Computed values

Task: estimate the binary-encounter-Bethe (BEB) theory on G0W0 levels//ωB97X-D3(BJ) result for gaseous VI3 (name: vanadium triiodide) (remark: not checked against measurements).
Answer: total ionization cross section at an incident electron energy of 70 eV 19.5 Å², total ionization cross section at an incident electron energy of 100 eV 18.0 Å², total ionization cross section at an incident electron energy of 200 eV 13.4 Å², total ionization cross section at an incident electron energy of 500 eV 7.55 Å² and total ionization cross section at an incident electron energy of 1000 eV 4.50 Å²

Q: What does PBEsol ΔSCF on HSE06 geometries give for an O atom (bonded to 3 Al at 1.77 to 1.88 Å; 4.1 Å from the defect's centre; 3.7 Å into the amorphous Al2O3 from the interface) at an O vacancy with added 2 F (charge 0; 2.4 Å into the amorphous Al2O3 from the interface) in a stack of amorphous Al2O3 on amorphous InGaZnO4 (remark: atoms' shifts narrowly missed their lab check; one small model of the interface)?
A: The O 1s core-level shift relative to the same atom in the defect-free structure is 0.50 eV, the O 1s core-level shift in the initial-state approximation, with respect to the same atom in the absence of the defect is 0.69 eV and the final-state component of the O 1s CLS vs. the same atom in the defect-free cell is -0.19 eV.

Task: estimate the HSE06-D3(BJ)//r²SCAN+rVV10 result for the reaction CoCl2(py)* + 2 H* (on O) → Co vacancy holding 2 H + CoCl2(py)(g) (py = pyridine) at a top Co atom (originally bonded to 5 O) on bare CoO(100) surface (cell area 1.42 nm²) (remark: not checked against measurements; a structure isn't fully relaxed).
Answer: desorption energy of the volatile etch product 3.19 eV

Q: What does DD-RSH-CAM give for a Pt substitutional on Al in cubic GaAl3P4 [P-43m] (atomically ordered alloy) (remark: a charge may not be stable)?
A: The highest stable charge state is 2 e.

Q: What does r²SCAN+rVV10 give for the reaction Si-O + H2S → Si-SH + H-O of one molecule with one Si-O bond in amorphous porous organosilicate (SiCOH) with a 2:3 molar ratio of methyl groups to silicon (Si27C18O45H54 structural model) (initial state with the molecule next to one representative site: d(Si–O) = 1.61 Å, ∠Si–O–Si = 149°, attacked Si neighbors 4 O, leaving O neighbors 2 Si) (remark: the glass is a bond-switching model)?
A: The net Bader charge of the silicon atom under attack is 3.26 e, the partial charge (Bader) on the leaving O is -1.65 e, the Bader charge of the sulfur from the molecule is 0.04 e and the net Bader charge on the transferring H is -0.02 e.

Q: What does HSE06+rVV10 on r²SCAN+rVV10 geometries give for one Ta atom on free-standing monolayer 1H-MoS2 with one S vacancy in the upper face, at 4% biaxial tension (remark: the same calculation in r2SCAN+rVV10 missed its lab check)?
A: The binding energy at the most stable site, relative to the free atom (positive = bound) is 7.37 eV, the ETS (through-sheet penetration, free atom = 0) is -5.36 eV, the energy of the most strongly bound site measured from the adatom state on the pristine sheet is -3.85 eV and the transition-state energy for passing through the sheet, relative to an adatom on the pristine sheet is -1.85 eV.

Task: estimate the HSE result for Zn on Al's site next to a vacancy of Al in wurtzite AlN [P63mc] (charge -1, spin 3/2, about Cs symmetry, nucleus: Zn with 4 N at 1.97 to 2.03 Å, part of the defect, 1.97 Å from the atom with the most spin) (remark: the isotropic part lacks core polarization).
Answer: principal component of A(⁶⁷Zn) with the smallest absolute value -4.32 MHz, principal component of A(⁶⁷Zn) with the second-largest absolute value -6.76 MHz and zinc-67 hyperfine interaction along the principal axis of strongest coupling -7.30 MHz

Q: What does HSE06-D3(BJ) on r²SCAN+rVV10 geometries give for an isolated HF molecule on free-standing 1L h-BN with a 4-atom pore formed by removing one N and its three nearest neighbours, whose 6 rim atoms are each bonded to one H (remark: r2SCAN+rVV10 missed its lab check on the few such cases measured; partly strain, at r2SCAN+rVV10's lattice constant)?
A: The transition-state energy ETS for crossing the membrane, relative to the free gas is 0.219 eV and the activation energy for permeation from the physisorbed state is 0.52 eV.

Q: What does harmonic transition-state theory on r²SCAN+rVV10//rev-vdW-DF2 give for the reaction RhCp(CO)* → Rh(CO)* + (Cp)* on Rh(100) (remark: the same calculation in rev-vdW-DF2 missed its lab check on barriers; a ligand is bound by another atom than usual; an adsorbate's ring lies on the surface, and has nearly left its metal)?
A: The log10 of the forward rate coefficient in s⁻¹ at 200 °C is 6.5, the log10 of the forward rate coefficient in s⁻¹ at 300 °C is 7.7 and the log10 of the forward rate coefficient in s⁻¹ at 400 °C is 8.5.

Task: estimate the PBE0-D3(BJ)/SMD//B3LYP-D4 result for the aqueous cleavage of the Si-Sb bond of SiF3-SbH2 (a cluster model of antimony-doped silicon) by HF (3 additional explicit water molecules, 1 M etchant, associative mechanism) (remark: this method missed its lab check; the change with temperature is unreliable).
Answer: log10(k_Eyring/s⁻¹) per bond at 80 °C with 1 mol/L etchant 1.5

Task: estimate the RPBE//rev-vdW-DF2 result for the reaction Mo(C6H6)2* → Mo(cyclo[CCHCHCHCHCH])(C6H6)* + H* on NH-precovered Mo(321), NH density 10.8 nm⁻² (A = 1.67 nm²) (remark: the clean surface was searched harder than the layer; it binds differently on the clean surface).
Answer: change in transition-state energy from the clean surface, with both energies relative to the gas 3.37 eV

Task: estimate the binary-encounter-Bethe (BEB) theory on G0W0 levels//ωB97X-D3(BJ) result for gaseous GaH3(NCMe) (name: (acetonitrile)trihydridogallium) (remark: not checked against measurements).
Answer: electron energy at the ionization cross section maximum 75 eV